First-principles data

We ran PBEsol on Co3Al4 (I4/mmm) (-0.75% biaxial strain in the (001) plane) and found that its (001) out-of-plane strain is 0.910 %. When SnHgZn2S4 (I-42m) (-3% biaxial strain in the (001) plane) is calculated with HSE06, the (001) out-of-plane strain is 3.627 %. When Mn₅Ga₂Ge (I-4m2) (biaxially strained by -2% in the (001) plane) is calculated with PBEsol (remark: not the ground state), the (001) out-of-plane strain is 2.707 %. When MnCuZn₆ (P4/mmm) (biaxially strained by +3% in the (001) plane) is calculated with PBEsol, the (001) out-of-plane strain is -4.373 %.